Compound; Symmetry; Case; Theory; Remark; Result
lithium zirconium nitride (Li2ZrN2); P-3m1; uniaxial ε_[11-20] = +3%, ε⊥ = 0; PBEsol; -; "mean nearest-neighbour (NN) spacing 2.108 Å; shortest center-to-vertex distance in the Li coordination polyhedron 2.077 Å; maximum distance from Li to its first-shell neighbors 2.307 Å"
CrFeBr6 (chromium iron bromide); -; two-dimensional crystal, ε_biax = -0.8% in plane; PBEsol; not the ground state; "mean nearest-neighbour (NN) spacing 2.479 Å; thickness between the outermost atoms 2.891 Å; shortest center-to-vertex distance in the Fe coordination polyhedron 2.520 Å; maximum distance from Fe to its first-shell neighbors 2.520 Å"
hexagonal close-packed magnesium metal; -; +3% biaxial (10-10) strain at constant perpendicular cell length; PBEsol; -; "mean nearest-neighbour (NN) spacing 3.211 Å; shortest center-to-vertex distance in the Mg coordination polyhedron 3.211 Å; maximum distance from Mg to its first-shell neighbors 3.282 Å"
wolframite-type scandium orthoniobate; P2/c; using the YNbO4 cell parameters; PBEsol; -; "mean nearest-neighbour (NN) spacing 1.978 Å; ⟨d⟩ from the Sc site to its 8 NNs 2.391 Å"
Pt3Ge5S3Se5; -; sheet; PBE; -; "mean nearest-neighbour (NN) spacing 2.463 Å; thickness between the outermost atoms 7.969 Å; length of lattice vector a 3.752 Å; lattice parameter b 8.760 Å; ⟨d⟩ from the Pt site to its 3 NNs 2.494 Å"
β-SnSe; Cmcm; +2% biaxial strain in the (010) plane, other dimensions held; rev-vdW-DF2; -; "mean nearest-neighbour (NN) spacing 2.728 Å; shortest center-to-vertex distance in the Se coordination polyhedron 2.728 Å; maximum distance from Se to its first-shell neighbors 3.083 Å"
GaScS3 (gallium scandium sulfide); -; two-dimensional crystal; PBE+D3(BJ); -; "mean nearest-neighbour (NN) spacing 2.346 Å; thickness between the outermost atoms 5.946 Å; length of lattice vector a 3.513 Å; lattice parameter b 14.25 Å; ⟨d⟩ from the Ga site to its 3 NNs 2.341 Å"
GaAl2N2P; P2_1; using the GaAl2N2As cell parameters; PBE; -; "mean nearest-neighbour (NN) spacing 2.029 Å; ⟨d⟩ from the P site to its 4 NNs 2.377 Å"
Ag2PbSnSe4 (silver lead tin selenide); I-4; [110]–[001] shear strain: +3.38%; PBE; -; "mean nearest-neighbour (NN) spacing 2.661 Å; shortest center-to-vertex distance in the Se coordination polyhedron 2.583 Å; maximum distance from Se to its first-shell neighbors 3.012 Å"
TaNb2VO10 (tantalum niobium vanadium oxide); Pm; uniaxial ε_[010] = +2%, ε⊥ = 0; r2SCAN; -; "mean nearest-neighbour (NN) spacing 1.834 Å; shortest center-to-vertex distance in the V coordination polyhedron 1.600 Å; maximum distance from V to its first-shell neighbors 2.024 Å"
Ir4Pd4GeSi7; Pm; [010]–[001] shear strain: +4.5%; r2SCAN; -; "mean nearest-neighbour (NN) spacing 2.405 Å; shortest center-to-vertex distance in the Pd coordination polyhedron 2.409 Å; maximum distance from Pd to its first-shell neighbors 3.038 Å"
Y2Sc3GaN6 (yttrium scandium gallium nitride); Cm; using the Y2Sc3InN6 cell parameters; PBE; -; "mean nearest-neighbour (NN) spacing 2.230 Å; ⟨d⟩ from the Ga site to its 6 NNs 2.343 Å"
Ti-Co-Hg compound TiCo2Hg; Fm-3m; using the TiCo2Sn cell parameters; PBE; -; "mean nearest-neighbour (NN) spacing 2.636 Å; ⟨d⟩ from the Hg site to its 8 NNs 2.636 Å"
Pb2ZrTiO6; P4/mmm; on the lattice of Ba2ZrTiO6; r2SCAN; -; "mean nearest-neighbour (NN) spacing 2.186 Å; ⟨d⟩ from the Pb site to its 12 NNs 2.901 Å"
CdMnTi2O6 (cadmium manganese titanium oxide); R3; [11-20]–[0001] shear strain: +1.2%; PBE; -; "mean nearest-neighbour (NN) spacing 1.945 Å; shortest center-to-vertex distance in the Ti coordination polyhedron 1.882 Å; maximum distance from Ti to its first-shell neighbors 2.131 Å"
InAlPAs; Pmm2; +5.4% shear strain between [100] and [010]; PBEsol; -; "mean nearest-neighbour (NN) spacing 2.485 Å; shortest center-to-vertex distance in the P coordination polyhedron 2.401 Å; maximum distance from P to its first-shell neighbors 2.540 Å"